DFT results

With DFT-HSE06, we obtain for O_i in amorphous InGaZnO$_{4}$ with a low mass density of 4.75 g/cm³ (at a site where it rests at charge 0 as a peroxide ion, with O bonded to Zn at 1.95 Å, In at 2.15 Å, and O bonded to Zn at 2.12 Å, In at 2.29 Å, In at 2.31 Å) (remark: a learned potential made the glass; not checked against measurements, and a related check on crystals missed; one site in one model) an ε(0/2−) − E$_{v}$ of 1.63 eV.
With DFT-HSE06, we obtain for Cu on Hf's site in monoclinic HfO2 (space group P21/c) (net spin 2 μB at charge +1 and 1 μB at charge 0) (remark: the same atoms are lower as another defect; the spin is unsure; the host itself traps this carrier about as well) an ε(+/0) − E$_{v}$ of 0.35 eV and an E$_{c}$ − ε(+/0) of 5.37 eV.
With DD-RSH-CAM, we obtain for a Bi substitutional on B (Bi$_\text{B}$) in hexagonal BN (remark: spin-orbit coupling matters here, and is left out) an ε(+/0) − E$_{v}$ of 0.76 eV, an E$_{c}$ − ε(+/0) of 5.97 eV, an ε(0/2−) − E$_{v}$ of 5.67 eV and an E$_{c}$ − ε(0/2−) of 1.06 eV.
Calculations on vanadium (V, which isn't a vacancy) on Si's site in α-quartz SiO2 (space group P3221) (net spin 0 μB at charge +1 and 1 μB at charge 0) with DFT-r2SCAN (remark: this method missed its lab check) yield an ε(+/0) − E$_{v}$ of 2.50 eV and an E$_{c}$ − ε(+/0) of 4.11 eV.
With DFT-HSE06, we obtain for Mo on Al's site in GaAl7N8 (space group Cm) (an ordered alloy, on the 4b site with 4 N neighbours at a mean 1.89 Å) (remark: less sure for a partly filled d or f shell; a charge may not be stable; the host's gap may be too narrow) an ε(−/2−) − E$_{v}$ of 5.05 eV and an E$_{c}$ − ε(−/2−) of 0.18 eV.
With DD-RSH-CAM + a hydrogenic model with r²SCAN's band mass, we obtain for a K substitutional on Ge (K$_\text{Ge}$) in zinc-blende GeSi (remark: not converged with the cell's size) an ε(0/−) − E$_{v}$ of 0.03 eV and an E$_{c}$ − ε(0/−) of 0.98 eV.
With DFT-r2SCAN, we obtain for O at an interstitial site in amorphous In-Zn oxide (In:Zn = 2:1 at. ratio) (at a site where it rests at charge 0 as a peroxide ion, with O bonded to In at 2.18 Å, In at 2.28 Å, In at 2.38 Å, In at 2.59 Å, and O bonded to In at 2.23 Å, In at 2.33 Å, In at 2.49 Å) (remark: a learned potential made the glass; not checked against measurements, and a related check on crystals missed; one site in one model) an ε(0/2−) − E$_{v}$ of 0.26 eV.
Calculations on a S substitutional on C (S$_\text{C}$) in 4H-SiC (at a hexagonal (h) C lattice site, total spin moment 0 μB in the +2 charge state and 1 μB in the +1 charge state) with HISS (remark: this method missed its lab check) yield an ε(2+/+) − E$_{v}$ of 2.99 eV and an E$_{c}$ − ε(2+/+) of 0.69 eV.
With r²SCAN with HSE06 band edges + a hydrogenic model with r²SCAN's band mass, we obtain for Zr on Ga's site in beta-Ga2O3 (space group C2/m) (on the 4i site with 6 O neighbours at a mean 2.00 Å) (remark: less sure for a partly filled d or f shell; the host's gap may be too narrow; this method missed its lab check) an ε(+/0) − E$_{v}$ of 4.17 eV and an E$_{c}$ − ε(+/0) of 0.03 eV.
Calculations on a Pb substitutional on Zr (Pb$_\text{Zr}$) in triclinic HfZrO$_{4}$ (space group P$\bar{1}$) (atomically ordered alloy) with DFT-HSE06 (remark: spin-orbit coupling matters here, and is left out; the host's gap may be too narrow) yield an ε(0/2−) − E$_{v}$ of 3.17 eV and an E$_{c}$ − ε(0/2−) of 2.28 eV.
Calculations on Sn on In's site beside a vacancy of Se in free-standing monolayer InSe with dielectric-dependent range-separated hybrid r²SCAN (remark: the defect holds the carrier little better than the perfect sheet does; such values missed their lab check) yield an ε(2+/+) − E$_{v}$ of -0.14 eV, an E$_{c}$ − ε(2+/+) of 3.32 eV and a vacuum-aligned ε(+2/+1) of -7.08 eV.
Calculations on the Cl interstitial (Cl$_\text{i}$) in α-AlF$_{3}$ (space group R$\bar{3}$c) with r²SCAN with HSE06 band edges (remark: a lower state may be missing; an unsure finite-size correction; the carriers may be the host's own; a charge may not be stable; the host's gap may be too narrow; the guest may have taken a host atom's site) yield an ε(3+/2+) − E$_{v}$ of 0.95 eV and an E$_{c}$ − ε(3+/2+) of 9.56 eV.
With r²SCAN with HSE06 band edges, we obtain for the O interstitial (O$_\text{i}$) in GaAs (remark: a lower state may be missing; spin-orbit coupling matters here, and is left out; a charge may not be stable) an ε(0/2−) − E$_{v}$ of 1.13 eV and an E$_{c}$ − ε(0/2−) of 0.22 eV.
Calculations on a vacancy of Se beside a vacancy of Se across the layer in free-standing monolayer 1T-PtSe2 with rev-vdW-DF2 (remark: an unsure charge correction; such values missed their lab check) yield an ε(2+/+) − E$_{v}$ of -0.65 eV, an E$_{c}$ − ε(2+/+) of 1.95 eV and a vacuum-aligned ε(+2/+1) of -6.51 eV.
With r²SCAN with HSE06 band edges, we obtain for the Fe interstitial (Fe$_\text{i}$) in c-BAs (remark: a lower state may be missing; less sure for a partly filled d or f shell) an ε(+/0) − E$_{v}$ of 0.44 eV and an E$_{c}$ − ε(+/0) of 1.39 eV.
With DFT-HSE06, we obtain for Rh on Ga's site in CuAu-ordered GaAlAs2 (space group P-4m2) (an ordered alloy) (remark: less sure for a partly filled d or f shell; a charge may not be stable) an ε(2+/+) − E$_{v}$ of 0.07 eV, an E$_{c}$ − ε(2+/+) of 1.78 eV, an ε(−/2−) − E$_{v}$ of 1.77 eV and an E$_{c}$ − ε(−/2−) of 0.08 eV.
Calculations on Si substituting for Sn in free-standing monolayer 1T-SnS$_{2}$ with r²SCAN+rVV10 with spin–orbit coupling (remark: such values missed their lab check) yield an ε(2+/0) − E$_{v}$ of -0.04 eV, an E$_{c}$ − ε(2+/0) of 2.00 eV and a vacuum-aligned ε(+2/0) of -7.16 eV.
Calculations on interstitial P in B4C (space group Cm) with r²SCAN with HSE06 band edges (remark: a lower state may be missing; the host's gap may be too narrow) yield an ε(0/−) − E$_{v}$ of 2.08 eV and an E$_{c}$ − ε(0/−) of 1.72 eV.
With DFT-r2SCAN, we obtain for O interstitial in 1:2:1 (In:Ga:Zn) amorphous In-Ga-Zn oxide (site where the defect of charge 0 relaxes into a peroxide species, one O with Ga and Zn neighbors at 1.97 and 2.06 Å, its partner with In neighbors at 2.15 and 2.16 Å) (remark: a learned potential made the glass; not checked against measurements, and a related check on crystals missed; one site in one model) an ε(0/2−) − E$_{v}$ of 0.98 eV.
Calculations on an aluminum–nitrogen divacancy (Va$_\text{Al}$–Va$_\text{N}$) in AlN (lowest-energy configuration for each charge state) with DFT-r2SCAN (remark: not checked against measurements) yield an ε(−/2−) − E$_{v}$ of 2.01 eV, a pressure coefficient of ε(-1/-2) − E$_{V}$ of -17 meV/GPa and a linear pressure coefficient of E$_{CBM}$ − ε(-1/-2) of 59 meV/GPa.
With DD-RSH-CAM, we obtain for a Ni substitutional on Mg (Ni$_\text{Mg}$) in MgO (remark: less sure for a partly filled d or f shell; the host's gap may be too wide; this method missed its lab check) an ε(2+/+) − E$_{v}$ of 0.30 eV, an E$_{c}$ − ε(2+/+) of 8.22 eV, an ε(+/0) − E$_{v}$ of 1.82 eV, an E$_{c}$ − ε(+/0) of 6.70 eV, an ε(0/−) − E$_{v}$ of 7.96 eV and an E$_{c}$ − ε(0/−) of 0.57 eV.
Calculations on a Cr substitutional on Al (Cr$_\text{Al}$) in sapphire (Al$_{2}$O$_{3}$) (total spin moment of 4 μB in the -1 charge state and 5 μB in the -2 charge state) with DFT-HSE06 yield an ε(−/2−) − E$_{v}$ of 7.77 eV and an E$_{c}$ − ε(−/2−) of 0.35 eV.
Calculations on a Hf substitutional on As (Hf$_\text{As}$) in monoclinic As$_{2}$Se$_{3}$ (occupying 4e with 3 Se neighbours at an average 2.42 Å) with DFT-HSE06 (remark: spin-orbit coupling matters here, and is left out; less sure for a partly filled d or f shell; a charge may not be stable; this method missed its lab check) yield an ε(2−/3−) − E$_{v}$ of 1.88 eV and an E$_{c}$ − ε(2−/3−) of 0.18 eV.
With DFT-HSE06, we obtain for interstitial Si in zinc-blende InP (space group F-43m) (remark: a lower state may be missing; the guest may have taken a host atom's site; this method missed its lab check) an ε(2+/0) − E$_{v}$ of 1.29 eV and an E$_{c}$ − ε(2+/0) of 0.13 eV.
With HISS, we obtain for a Co substitutional on Zr (Co$_\text{Zr}$) in monoclinic ZrO$_{2}$ (space group P2$_{1}$/c) (total spin moment of 5 μB in the +2 charge state and 4 μB in the +1 charge state) (remark: the same atoms are lower as another defect; the spin is unsure; the host itself traps this carrier about as well; this method missed its lab check) an ε(2+/+) − E$_{v}$ of 0.66 eV and an E$_{c}$ − ε(2+/+) of 5.47 eV.
Calculations on a Sb substitutional on Si (Sb$_\text{Si}$) in β-Si$_{3}$N$_{4}$ (total spin moment of 0 μB in the -1 charge state and 1 μB in the -2 charge state) with DD-r²SCAN (remark: it has rearranged away from the named sites) yield an ε(−/2−) − E$_{v}$ of 5.63 eV and an E$_{c}$ − ε(−/2−) of 1.32 eV.
Calculations on S on C's site in C (space group Fd-3m) (in its lowest form at each charge) with DFT-HSE06 yield an ε(+/0) − E$_{v}$ of 3.73 eV, a pressure coefficient of ε(+1/0) − E$_{V}$ of 2 meV/GPa and a linear pressure coefficient of E$_{CBM}$ − ε(+1/0) of 4 meV/GPa.
With DFT-HSE06, we obtain for a H substitutional on N (H$_\text{N}$) in monoclinic ScAl$_{7}$N$_{8}$ (space group Cm) (ordered alloy, site 4b, coordination 3 Al + 1 Sc, mean host bond length 1.91 Å) (remark: a charge may not be stable; the host's gap may be too narrow) an ε(2+/+) − E$_{v}$ of 2.90 eV, an E$_{c}$ − ε(2+/+) of 2.48 eV, an ε(+/0) − E$_{v}$ of 3.06 eV and an E$_{c}$ − ε(+/0) of 2.32 eV.
With r²SCAN with HSE06 band edges + a hydrogenic model with r²SCAN's band mass, we obtain for the Cu interstitial (Cu$_\text{i}$) in zinc-blende AlP (space group F$\bar{4}$3m) (remark: a lower state may be missing; not converged with the cell's size; less sure for a partly filled d or f shell) an ε(+/0) − E$_{v}$ of 2.23 eV and an E$_{c}$ − ε(+/0) of 0.05 eV.
With DD-RSH-CAM, we obtain for the B interstitial (B$_\text{i}$) in triclinic Ge$_{4}$Se$_{3}$S (space group P$\bar{1}$) (atomically ordered alloy) (remark: a lower state may be missing; this method missed its lab check) an ε(3+/+) − E$_{v}$ of 0.36 eV, an E$_{c}$ − ε(3+/+) of 1.06 eV, an ε(+/2−) − E$_{v}$ of 0.91 eV, an E$_{c}$ − ε(+/2−) of 0.51 eV, an ε(2−/3−) − E$_{v}$ of 1.05 eV and an E$_{c}$ − ε(2−/3−) of 0.38 eV.
Calculations on Co on Ti's site in tetragonal PbTiO3 (space group P4mm) with DFT-HSE06 (remark: less sure for a partly filled d or f shell; the host's gap is unsure; this method missed its lab check) yield an ε(−/2−) − E$_{v}$ of 1.35 eV and an E$_{c}$ − ε(−/2−) of 1.80 eV.
Calculations on sulfur adatom on free-standing single-layer 1T-HfS$_{2}$ with rev-vdW-DF2 (remark: such values missed their lab check) yield an ε(2+/0) − E$_{v}$ of -0.34 eV, an E$_{c}$ − ε(2+/0) of 1.56 eV, a vacuum-aligned ε(+2/0) of -6.86 eV, an ε(0/2−) − E$_{v}$ of 1.42 eV, an E$_{c}$ − ε(0/2−) of -0.20 eV and a vacuum-aligned ε(0/-2) of -5.09 eV.